We ran r2SCAN on a learned potential's geometries on one nitrogen atom introduced into the amorphous Ru80P20 structure (ensemble average over cells) (remark: a learned potential made the glass; too high, as those sites weren't relaxed in DFT) and found that its median energy of metastable sites above the most stable site is 1.35 eV.

When one sulfur atom introduced into the amorphous TiN structure (ensemble average over cells) is calculated with r2SCAN on a learned potential's geometries (remark: a learned potential made the glass; too high, as those sites weren't relaxed in DFT), the median energy of metastable sites above the most stable site is 4.95 eV.